Task: estimate the HSE06 ΔSCF on r²SCAN+rVV10 geometries result for a Cl atom (in Cl4Mo; bonded to Mo, and to Hf of the surface; Cl-Mo 2.61 Å, Cl-surface Hf 2.57 Å) of the adsorbed product of the step O-H* + MoCl5 → O-MoCl4* + HCl on hydroxylated m-HfO<sub>2</sub>(-111) with terminal and bridging OH coverages of 2.3 and 2.3 nm⁻² (adsorbed at a surface density of 0.76 × 10¹⁴ per cm²) (remark: its lab check passed, but had no case like this; the product may have lower forms).
Answer: core-level Cl 2p3/2 binding energy (from the vacuum level of the adsorbate-free surface, calibrated to one measured line) 203.41 eV

Task: estimate the r²SCAN ΔSCF on r²SCAN+rVV10 geometries result for a surface Cl atom (bonded to Sn of the adsorbate; 2.9 Å above the adsorbate-free surface's top heavy atom) beside reacted Sn(NMe2)4 (split into C4H12Cl2N2Sn (with Cl2 from the slab, with no bond to the surface) and 2 × C2H6N (on Si)) on Si(100)-(2×1) with the dangling bond of every dimer atom saturated by one Cl (adsorbed at a surface density of 0.85 × 10¹⁴ per cm²) (remark: its lab check passed, but had no case like this; other products may be lower).
Answer: core-level Cl 2p3/2 binding energy (from the vacuum level of the adsorbate-free surface, calibrated to one measured line) 203.74 eV